{"compound": "InGaZnO4 with an amorphous structure", "system": "O atom (bonded to 1 In, 1 Ga and 1 Zn; 3.28 Å from the defect) at an O vacancy holding one H (charge -1; as H on metal; the missing O was bonded to 2 In, 1 Ga and 1 Zn; nearest metals In at 1.8 Å, Zn at 1.9 Å, Ga at 2.3 Å, In at 2.6 Å and Zn at 3.0 Å)", "method": "r2SCAN", "remark": "not checked against measurements; a learned potential made the glass; it may ionize in a larger cell; metals trap two of the electrons, and in HSE06 such forms are almost never as stable as charge +1; without the cell's charged background, about 0.2 eV higher per unit of positive charge; with the core hole its sign may differ", "ΔEB(O 1s, initial state) with respect to the pristine-film O average [eV]": -0.58, "initial-state oxygen 1s core-electron binding energy minus that of the same atom without the defect [eV]": -0.33}
{"compound": "amorphous In-Ga mixed oxide with a molar In-to-Ga ratio of 1:2", "system": "O atom (bonded to 2 In and 1 Ga; 3.79 Å from the defect) at an O vacancy (charge +2; the missing O was bonded to 3 Ga; nearest metals Ga at 1.8 Å, Ga at 2.1 Å, Ga at 2.8 Å, In at 3.1 Å and Ga at 3.5 Å)", "method": "r2SCAN", "remark": "not checked against measurements; a learned potential made the glass; without the cell's charged background, about 0.2 eV higher per unit of positive charge; with the core hole its sign may differ", "ΔEB(O 1s, initial state) with respect to the pristine-film O average [eV]": -0.12, "initial-state oxygen 1s core-electron binding energy minus that of the same atom without the defect [eV]": 0.02}